Rh2In2Sn (101) (P4/mbm, tetragonal), 11.4 Å film by HSE06 -> computed band gap 0.0 eV
Ca2Ir4Ga3Sn (P-4m2, tetragonal), neutral missing Ga atom (V_Ga) (5-fold site), 30-atom cell by r²SCAN -> mean outward shift of the defect site's first shell of neighbours -0.542 Å, largest shift of a host atom 1.421 Å
TaNbNi (010) (Fddd, orthorhombic), 8.4 Å film by MVS -> density of states within about 0.2 eV of the Fermi level 0.986 states/eV per atom
Ag4TeSe5 (I4/m, tetragonal) by r²SCAN -> volume 22 Å³ per atom
HfZr4Ag (P4/mmm, tetragonal) by HISS -> density of states within about 0.2 eV of the Fermi level 0.794 states/eV per atom
NpAsTe (P4/nmm, tetragonal), Sb incorporated on the Te sublattice (Sb_Te), 25% Sb by PBEsol -> lattice constant a 4.071 Å, lattice constant c 8.536 Å, mean distance from the doped site to its 5 nearest neighbours 3.077 Å, change in volume per atom -1.019 %
MgYRh (P31m, trigonal), Zr incorporated on the Y sublattice (Zr_Y), 1 in 9 by PET-OMat-S (machine-learned potential) -> substitution energy 0.5 eV
Mo2SSe2Te (Cm, monoclinic), atomically thin sheet, 1 layer by LDA (remark: doubtful) -> electron affinity 4.0 eV
MoIr2Al (P4/mmm, tetragonal), Ag incorporated on the Ir sublattice (Ag_Ir), 1 in 16 by HISS -> density of states within about 0.4 eV of the Fermi level 0.249 states/eV per atom
Ag4Al3 (110) (C2/m, monoclinic), 8.3 Å film by PBEsol -> mean distance to the nearest neighbour 2.667 Å, distance between the film's outermost nuclei 7.489 Å, shortest distance between two atoms 2.619 Å
GaAlSeS (P-3m1, trigonal), atomically thin sheet, 4 layers by HSE06+D3 -> mean distance to the nearest neighbour 2.385 Å, height between the outermost atoms 29.38 Å, mean spacing of the layers 8.242 Å
LaYRu2Si2 (P4mm, tetragonal), Gd incorporated on the Y sublattice (Gd_Y), 1 in 4 by r²SCAN (remark: doubtful: it includes the strain energy of another functional's geometry) -> substitution energy 0.2 eV
MoNiP (Pnma), Cr substituting for Mo, 1 in 8 by PBEsol -> lattice constant a 5.745 Å, lattice constant b 3.615 Å, lattice constant c 6.884 Å, mean distance from the doped site to its 15 nearest neighbours 2.731 Å, change in volume per atom -0.705 %
Ta3NbW2Ru2 (Pmm2, orthorhombic), neutral Nb on the W site (Nb_W), 32-atom cell, from the pure elements by r²SCAN -> formation energy 0.1 eV
La5AlSe8 (I-4), Br substituting for Se (site 1 of 2), 1 in 16 by HSE06 (remark: doubtful) -> computed widest gap near the Fermi level 0.828 eV
LiWF6 (Fm-3m, cubic), Mg incorporated on the Li sublattice (Mg_Li), 1 in 4 by r²SCAN (remark: doubtful: the average over energy may be far from the value at the Fermi level itself, and can even change the other way) -> density of states within about 0.4 eV of the Fermi level 0.917 states/eV per atom
Y2IrRh3Ge4 (C222, orthorhombic), In incorporated on the Ge sublattice (In_Ge) (next to 1 Ge and 4 Rh), 1 in 12 by r²SCAN -> substitution energy 1.2 eV
SnGe5Si2 (Pm), neutral Si vacancy (site 2 of 2), 32-atom cell by r²SCAN -> computed gap between filled and empty levels 0.000 eV
IrNiCu4 (110) (P4/mmm, tetragonal), 9.2 Å film by HSE03 (remark: doubtful: it includes the strain energy of another functional's geometry) -> surface energy 1.9 J/m²
RbHg2F5 (Immm, orthorhombic), neutral missing Rb atom (V_Rb), 32-atom cell, from the pure elements by PBEsol -> formation energy 5.5 eV
Rb2AgRhCl6 (Fm-3m) by vdW-DF -> hole mass (harmonic mean over directions) 2.709 m_e
OsTlO3 (R-3, rhombohedral) by LDA (remark: doubtful: it includes the strain energy of another functional's geometry) -> formation energy -1.2 eV per atom
Mn2Fe2Co (R3m) by PBEsol -> lattice constant a 2.420 Å, lattice constant c 29.73 Å, density 9.265 g/cm³, mean distance to the nearest neighbour 2.407 Å, shortest distance between two atoms 2.388 Å
Ti6Ni2N (C2/m), (110) surface, 11.4 Å film by HSE06 -> density of states within about 0.2 eV of the Fermi level 0.479 states/eV per atom